First-principles data

formula, system, method, remark, result
Si(100)(2×1) with two Cl atoms per dimer (one on each Si), "etch step (*Si)2SiCl2 + H2O(g) → (*Si)SiCl2(OH) + *SiH (H2O breaking the Si-Si back bond; once the site has reacted with 1 Cl2), 1.18 nm² cell", HSE06-D3(BJ)//r2SCAN+rVV10 with a ωB97M-V cluster correction, not checked against measurements; includes the strain of a crowded layer, adsorption energy before reaction (negative if bound) -0.14 eV; reaction energy (from the separated reactants to the product) -1.66 eV
α-cristobalite SiO2(101) with 4.9 single silanols per nm², "etch step (*O)3SiF + HCl(g) → (*O)2SiClF + *OH (HCl breaking the Si-O back bond), 1.63 nm² cell", RPBE//r2SCAN+rVV10, not checked against measurements, "adsorption energy before reaction (negative if bound) -0.17 eV; reaction energy (from the separated reactants to the product) 1.39 eV; reaction energy (from the separated reactants to the product, at the best site found) 0.55 eV"